DFT results

- NbWS2Se2 in P-6m2, at 1 GPa: rVV10 calculated band gap 0.00 eV
- YAlInN<sub>3</sub> (yttrium aluminum indium nitride) in P3m1, trigonal: HSE06 hybrid DFT calculated band gap 2.71 eV
- SnCSi2O8 in P3m1: DFT (PBE) calculated band gap 2.70 eV
- Au-Ag-Sn compound AuAgSn<sub>2</sub> in Pmma, orthorhombic: DFT (PBEsol) calculated band gap 0.00 eV
- InGa<sub>2</sub>Al<sub>3</sub>N<sub>6</sub> (indium gallium aluminum nitride) in Cm, monoclinic, +2.4% biaxial strain in the (010) plane: DFT (PBE) calculated band gap 1.55 eV
- In<sub>8</sub>GeSiO<sub>16</sub> in P-1, triclinic, at 6 GPa: PBE0@PBE calculated band gap 3.60 eV
- Sr<sub>2</sub>ScBiO<sub>6</sub> (strontium scandium bismuth oxide) in P4/mmm, tetragonal: HSE06 hybrid DFT (remark: doubtful: the step to a band edge, which was taken from another method's bands, may not hold here) calculated band gap 0.41 eV
- Ti-Cd-Pb compound Ti<sub>2</sub>CdPb in I4/mmm, tetragonal: DFT (PBE) calculated band gap 0.00 eV
- Al<sub>3</sub>P<sub>2</sub>As in P3m1, trigonal, +1.5% biaxial strain in the (10-10) plane: GW (G₀W₀@LDA) calculated band gap 1.66 eV
- Ga<sub>3</sub>SeS<sub>2</sub> in C2/m, monoclinic, -0.8% biaxial strain in the (010) plane: HSE06@PBE calculated band gap 2.03 eV
- InGaNSb in Pmm2, orthorhombic: HSE06 hybrid DFT calculated band gap 0.00 eV
- K<sub>2</sub>TaNbO<sub>6</sub> (potassium tantalum niobium oxide) in Fm-3m, cubic: GW (G₀W₀@PBEsol) calculated band gap 3.02 eV [experimental value: KTa0.5Nb0.5O3 (alloy): band gap = 3.6 eV]